Computed values

HSE12s predicts that WTi3C4 (space group I4/mmm) has a calculated bandgap of 0.00 eV. HISS gives hexagonal Pt2Co (space group P-62m) a calculated bandgap of 0.00 eV. LDA predicts that the (110) surface of BaCd (space group Pm-3m) (8.8 Å film) has a calculated bandgap of 0.00 eV. HSE12 predicts that an orthorhombic HgCu2GeSe2Te2(110) slab (space group Fmm2) (14.9 Å thick film) (remark: doubtful) has a calculated bandgap of 0.52 eV. HSE gives a rhombohedral Al3InAs3Sb(11-20) slab (space group R3m) (8.4 Å thick film) a calculated bandgap of 1.59 eV. LDA gives the (10-10) surface of IrRhPd (space group P-3m1) (9.4 Å film) a calculated bandgap of 0.00 eV. r²SCAN+rVV10 predicts that a freestanding sheet of trigonal Mo2WO8 (space group P-3m1) (number of layers: 1) has a calculated bandgap of 0.00 eV. r²SCAN predicts that an orthorhombic Sn2Ta(010) slab (space group Fddd) (9.8 Å thick film) has a calculated bandgap of 0.00 eV. HSE gives a cubic LiCsSeO4(110) slab (space group F-43m) (14.4 Å thick film) a calculated bandgap of 5.64 eV. HSE predicts that orthorhombic Hf3SiO8 (space group Immm) has a calculated bandgap of 4.40 eV. HISS gives a monoclinic Sn3GeSe4(110) slab (space group P2/c) (10.5 Å thick film) a calculated bandgap of 1.00 eV. GGA-PBEsol gives an orthorhombic Al2NiSc(001) slab (space group Cmcm) (13.3 Å thick film) a calculated bandgap of 0.00 eV. TASK gives rhombohedral Al2Pt4LaMg (space group R-3m) a calculated bandgap of 0.00 eV. HSE gives a monoclinic Ga4P3Sb(010) slab (space group Cm) (7.9 Å thick film) a calculated bandgap of 1.70 eV. HSE predicts that TaNi4P2 (space group P42/mnm) has a calculated bandgap of 0.00 eV. GGA-PBEsol gives a hexagonal AuHf4C2P(11-20) slab (space group P-6m2) (5.0 Å thick film) a calculated bandgap of 0.00 eV.